## orthorhombic perovskite YCoO$_{3}$
r2SCAN results
atomic volume: 10 Å³ per atom

## Sc$_{3}$Ga$_{2}$Ge$_{3}$ (Cmcm), (021) facet
r2SCAN results
γ$_{surf}$: 1.0 J m⁻²

## HfAl2Ge (I4/mmm)
r2SCAN results
shear modulus: 73 GPa
Young's modulus E: 182 GPa

## Sc2CoSi2 (C2/m)
r2SCAN results
elongation of the equilibrium crystal shape: 1.19
equilibrium morphology flatness: 1.152
area fraction of the dominant facet family in the Wulff shape: 22 %
⟨γ⟩_Wulff: 1.64 J m⁻²
formation energy at a particle size of 5 nm: -0.605 eV atom⁻¹
sphericity (Wulff construction): 0.92